First-principles data

Compound  Space group  System  Theory  Result
SnHg2ZnTe4  Pmm2  -  MACE-MPA-0 (machine-learned potential)  lowest ω$_{opt}$(Γ) (< 0 if imaginary) 18.54 cm^-1
aluminum monosulfide (AlS)  Pnnm  -  DFT-PBEsol  ε$_s$ 9.0
molybdenum diphosphide (MoP$_2$)  Cmc2$_1$  uniaxially strained by -1% along [100]  PET-OMat-S (machine-learned potential)  lowest ω$_{opt}$(Γ) (< 0 if imaginary) 180.3 cm^-1
Ca2STe  P4/mmm  -  vdW-DF-C09  cell volume per atom 27.1 Å³ per atom